First-principles data

Q: What does DFT (r2SCAN) give for rhombohedral PdZr₃S₆ (R3̄, no. 148)?
A: The CIE 1976 lightness is 60, the CIELAB red-green coordinate a* is -3, the b* is -3 and the CIE 1976 a,b chroma is 4.

Q: What does DFT (r2SCAN) give for tetragonal La₂Cu₂AsO₂Te (P4mm, no. 99)?
A: The CIE 1976 lightness is 56, the CIELAB red-green coordinate a* is -3, the b* is -9 and the CIE 1976 a,b chroma is 9.

Q: What does DFT (r2SCAN) give for hexagonal Ti₄AuC₂Sb (P6̄m2, no. 187)?
A: The reflectance (λ = 450 nm) is 43 %, the reflectance (λ = 550 nm) is 50 %, the reflectance (λ = 633 nm) is 59 % and the reflectance (λ = 650 nm) is 59 %.

Q: What does r²SCAN+rVV10 give for trigonal NaTlNpBr₆ (P3̄1c, no. 163)?
A: The energy above the convex hull is 22 meV per atom, the cohesion energy is 3.44 eV atom⁻¹ and the density is 4.89 g cm⁻³.

Task: estimate the r²SCAN+U+rVV10 result for Cr3SCl7 (P3m1).
Answer: opposite-spin valence band edge below the VBM 0.46 eV and opposite-spin CBM relative to the overall CBM 0.85 eV

Task: estimate the r²SCAN+U result for monoclinic NaPb₂MnF₁₁ (C2/m, no. 12).
Answer: net spin moment 0.0 μB/atom

Task: estimate the DFT (r2SCAN) result for tetragonal PtAl₄Si (P4/mmm, no. 123).
Answer: heat of formation -0.5 eV atom⁻¹

Task: estimate the DFT (r2SCAN) result for PrAlO3 (R-3c).
Answer: bulk-to-shear modulus ratio 1.65, longitudinal acoustic velocity 7.47 km/s, transverse acoustic velocity 4.32 km/s, mean acoustic wave velocity 4.80 km/s, Debye temperature 647 K and lower limit of lattice thermal conductivity 1.8 W/(m K)

Q: What does r²SCAN+U give for CuCoTeO6 (Pc)?
A: The mean Cu spin magnetic moment including the spin polarization it induces is 2 μ_B.

Q: What does DFT (r2SCAN) give for tetragonal Sr₈In (I4/mmm, no. 139)?
A: The worst-axis ρ0λ is 36.5 ×10⁻¹⁶ Ω m².

Task: estimate the DFT (r2SCAN) result for natrochalcite NaCu₂H₃S₂O₁₀.
Answer: mh* along b 6.0 m₀ and valence-band hole effective mass at an angle of 6° to a 7.9 m₀

Q: What does DFT (r2SCAN) give for hexagonal YAlCO (P6₃mc, no. 186)?
A: The stiffness matrix element C11 is 303 GPa, the stiffness matrix element C12 is 79.8 GPa, the stiffness matrix element C13 is 104 GPa, the stiffness matrix element C33 is 285 GPa and the stiffness matrix element C44 is 114 GPa.